Calculated properties

| Compound | Functional | Remark | Result |
|---|---|---|---|
| monoclinic HfTe3(001)/cubic FeS2(100) stack | r2SCAN+rVV10 | this method failed a lab check: work of separation | ideal work of separation (W_sep) 0.479 J m-2 |
| antiperovskite Na3OCl(110)/tetragonal CuInSe2(101) stack | r2SCAN+rVV10 | - | ideal work of separation (W_sep) 0.801 J m-2; closest atomic contact across the interface 2.03 angstrom; interface dipole Δ -2.58 eV |
| cubic CoGa(110)/monoclinic La2Si2O7(011) stack | r2SCAN+rVV10 | this method failed a lab check: work of separation | ideal work of separation (W_sep) 0.654 J m-2 |
| Pnnm InS(100) on P21/m In6S7(101), fit 2 | r2SCAN+rVV10 | - | ideal work of separation (W_sep) 0.551 J m-2; closest atomic contact across the interface 2.48 angstrom; interface dipole Δ 0.625 eV |
| Im-3m Mo(100) on P42/mnm TiO2(100) | r2SCAN+rVV10 | this method failed a lab check: work of separation | ideal work of separation (W_sep) 2.05 J m-2 |
| α-Al(100)/tetragonal CuInSe2(110) stack, coincidence cell 2 | r2SCAN+rVV10 | this method failed a lab check: work of separation | ideal work of separation (W_sep) 0.804 J m-2 |
| cubic NbN(100)/tetragonal FePt(001) stack | r2SCAN+rVV10 | - | ideal work of separation (W_sep) 2.86 J m-2; closest atomic contact across the interface 2.48 angstrom; contact potential difference -1.99 eV |
| fcc Pt(111)/X1-La2SiO5(10-1) stack | r2SCAN+rVV10 | this method failed a lab check: work of separation | ideal work of separation (W_sep) 1.23 J m-2 |
| Fm-3m Al(110) on P21/c LaVO4(001) | r2SCAN+rVV10 | this method failed a lab check: work of separation | ideal work of separation (W_sep) 0.870 J m-2 |
| trigonal AgScSe2(10-12)/monoclinic Al2Ge2O7(100) stack | r2SCAN+rVV10 | - | ideal work of separation (W_sep) 0.777 J m-2; closest atomic contact across the interface 1.87 angstrom; interface dipole Δ -0.759 eV |
| rock-salt MgO(100)/rhombohedral RbTmS2(0001) stack | r2SCAN+rVV10 | - | ideal work of separation (W_sep) 0.131 J m-2; closest atomic contact across the interface 3.99 angstrom; interface dipole Δ 0.194 eV |
| hexagonal Ti2InN(0001)/hexagonal Mg(0001) stack | r2SCAN+rVV10 | - | ideal work of separation (W_sep) 3.14 J m-2; closest atomic contact across the interface 3.05 angstrom; contact potential difference 1.05 eV |
| tetragonal Fe2B(101)/delafossite PtCoO2(01-12) stack | r2SCAN+rVV10 | - | ideal work of separation (W_sep) 2.85 J m-2; closest atomic contact across the interface 1.48 angstrom; contact potential difference -0.772 eV |
| α-Al(111)/rhombohedral LaCuO2(11-20) stack, coincidence cell 4 | r2SCAN+rVV10 | this method failed a lab check: work of separation | ideal work of separation (W_sep) 1.18 J m-2 |
| α-Al(111)/trigonal HfS2(0001) stack | r2SCAN+rVV10 | this method failed a lab check: work of separation | ideal work of separation (W_sep) 0.514 J m-2 |
| Pt(111)/SrO(110) (rock salt structure) interface | r2SCAN+rVV10 | this method failed a lab check: a work of adhesion's change between two substrates | separation work 1.58 J m-2; min(W_sep, 2γ_metal) 1.58 J m-2; wetting angle 104 degrees |